## tetragonal Ca2BN2H [P4/nmm, #129]
r²SCAN results
formation energy: -1.11 eV/atom

## monoclinic V2AsSe [P21/m, #11], (101) surface
PET-MAD, on structures that it relaxed and DFT didn't results
remark: on (101), C next to As and V, O to V
barrier to splitting gaseous CO by a learned potential, which relaxed the structures: 0.09 eV
barrier to splitting adsorbed CO by a learned potential, which relaxed the structures: 2.15 eV
transition-state energy for splitting CO by a learned potential, which relaxed the structures: 0.09 eV
energy of CO's fragments side by side by a learned potential, which relaxed the structures: -2.74 eV

## tetragonal BiBaSe2F [P4/nmm, #129]
HSE06 with spin-orbit coupling results
calculated band gap: 0.54 eV

## tetragonal AlIn2K2CsSe6 [I4cm, #108]
r2SCAN+rVV10 results
flatness of the equilibrium shape: 1
mean surface energy of the equilibrium shape: 0.36 J/m²